Simulation summary

When ZrCs<sub>2</sub>IBr<sub>5</sub> [I4mm] is calculated with r2SCAN+rVV10, the distance to the next valence band is 0.00 eV.

When PbPdUO6 [P-31c] is calculated with r2SCAN, the distance to the next valence band is 0.46 eV.

We ran r2SCAN+rVV10 on MgAgTlSe<sub>2</sub> [Cmme] and found that its distance to the next valence band is 0.55 eV.

We ran r2SCAN on Be<sub>2</sub>AgRbF<sub>6</sub> [C2/c] and found that its distance to the next valence band is 0.00 eV.

When C5H6OS [P212121] is calculated with r2SCAN+rVV10, the distance to the next valence band is 0.00 eV.

When AgNaRb<sub>2</sub>Br<sub>4</sub> [Imma] is calculated with r2SCAN+rVV10, the distance to the next valence band is 0.03 eV.

When VCsOF<sub>4</sub> [Pnma] is calculated with r2SCAN, the distance to the next valence band is 0.00 eV.

When Ba7Nb4MoO20 [P3m1] is calculated with r2SCAN, the distance to the next valence band is 0.01 eV.

When C<sub>7</sub>H<sub>6</sub>ClNS [P-1] is calculated with r2SCAN+rVV10, the distance to the next valence band is 0.03 eV.

We ran r2SCAN+rVV10 on C<sub>17</sub>H<sub>15</sub>NO [P-1] and found that its distance to the next valence band is 0.01 eV.

We ran r2SCAN on Fr<sub>2</sub>GeB<sub>4</sub>O<sub>9</sub> [C2] and found that its distance to the next valence band is 0.46 eV.

We ran r2SCAN+rVV10 on ordered Mg<sub>0.75</sub>Cd<sub>0.25</sub>Te [P-43m] and found that its distance to the next valence band is 0.00 eV.

When Er2HoNa3Te6 [C2/m, No. 12] is calculated with r2SCAN+rVV10, the distance to the next valence band is 0.00 eV.

We ran r2SCAN+rVV10 on Ag<sub>3</sub>HBr<sub>4</sub> [P2<sub>1</sub>] and found that its distance to the next valence band is 0.24 eV.

When InAgSeS [I2<sub>1</sub>2<sub>1</sub>2<sub>1</sub>] is calculated with r2SCAN+rVV10, the distance to the next valence band is 0.06 eV.

When Sn<sub>2</sub>AlKF<sub>8</sub> [P-1] is calculated with r2SCAN, the distance to the next valence band is 0.77 eV.

We ran r2SCAN on LiNb3O8 [Cm] and found that its distance to the next valence band is 0.29 eV.

When Li<sub>7</sub>H<sub>5</sub>O [Cmcm] is calculated with r2SCAN, the distance to the next valence band is 0.00 eV.

When K2SeO4 [Pnma] is calculated with r2SCAN, the distance to the next valence band is 0.00 eV.

When Pb<sub>9</sub>Rb<sub>4</sub> [P2<sub>1</sub>/m] is calculated with r2SCAN, the distance to the next valence band is 0.24 eV.

We ran r2SCAN+rVV10 on C<sub>12</sub>H<sub>12</sub>F<sub>6</sub>N<sub>2</sub>O<sub>4</sub>Si [P2<sub>1</sub>/c] and found that its distance to the next valence band is 0.00 eV.

When CsH<sub>2</sub>PO<sub>4</sub> [P2<sub>1</sub>/c] is calculated with r2SCAN, the distance to the next valence band is 0.00 eV.

We ran r2SCAN+rVV10 on ZrBaSe<sub>3</sub> [Pm-3m] and found that its distance to the next valence band is 0.00 eV.

We ran r2SCAN+rVV10 on K2ZnGeTe4 [I-42m] and found that its distance to the next valence band is 0.00 eV.

We ran r2SCAN+rVV10 on CuC5NH3I4 [P-1] and found that its distance to the next valence band is 0.16 eV.

We ran r2SCAN+rVV10 on InLi<sub>3</sub>Br<sub>6</sub> [C2/c] and found that its distance to the next valence band is 0.01 eV.

We ran r2SCAN+rVV10 on Na2CdBr4 [Cmmm] and found that its distance to the next valence band is 0.00 eV.

We ran r2SCAN on Fr2LiRh3F12 [R-3m] and found that its distance to the next valence band is 0.01 eV.

We ran r2SCAN+rVV10 on C18H4N2O4 [P21/c] and found that its distance to the next valence band is 0.00 eV.

We ran r2SCAN on ordered LiBr<sub>0.5</sub>Cl<sub>0.5</sub> [P3m1] and found that its distance to the next valence band is 0.00 eV.

We ran r2SCAN on Mo<sub>3</sub>ThCdO<sub>12</sub> [P6<sub>3</sub>/m] and found that its distance to the next valence band is 0.00 eV.

We ran r2SCAN on Cu<sub>2</sub>CeSr<sub>2</sub>S<sub>5</sub> [C2/m] and found that its distance to the next valence band is 0.00 eV.